a-InGaO (In:Ga = 1:2), O atom (bonded to 2 In and 2 Ga at 1.84 to 2.38 Å), quenched sample no. 8, free of defects by LAK on r2SCAN geometries (remark: such values missed their lab check; a learned potential made the glass) => quadrupole coupling C_Q of ¹⁷O 3.46 MHz
amorphous In-Ga-Zn oxide (In:Ga:Zn = 1:4:1), O atom (bonded to 1 In, 2 Ga and 1 Zn; 3.94 Å from the defect) at interstitial H (charge -1; as a hydroxyl; nearest metals Ga at 2.3 Å, Ga at 2.5 Å, Ga at 2.5 Å, Ga at 2.6 Å and Ga at 2.7 Å) by DFT-r2SCAN (remark: such values missed their lab check; a learned potential made the glass; it may ionize in a larger cell; metals trap two of the electrons, and in HSE06 such forms are almost never as stable as charge +1) => quadrupole coupling C_Q of ¹⁷O -4.87 MHz, field-gradient asymmetry η 0.78
amorphous indium gallium zinc oxide with an atomic ratio of In:Ga:Zn = 1:1:2, O atom (bonded to 1 In, 1 Ga and 2 Zn; 3.94 Å from the defect) at an O vacancy holding one H (charge +1; as H on metal; the missing O was bonded to 1 In and 2 Zn; nearest metals Zn at 1.9 Å, Zn at 1.9 Å, In at 2.8 Å, Ga at 3.2 Å and Ga at 3.4 Å) by LAK on r2SCAN geometries (remark: such values missed their lab check; a learned potential made the glass) => quadrupole coupling C_Q of ¹⁷O -2.88 MHz
amorphous indium gallium zinc oxide with an atomic ratio of In:Ga:Zn = 10:1:1, O atom (bonded to 3 In and 1 Zn at 2.00 to 2.21 Å), quenched sample no. 5, free of defects by r2SCAN with semicore states (remark: such values missed their lab check; a learned potential made the glass) => quadrupole coupling C_Q of ¹⁷O -1.81 MHz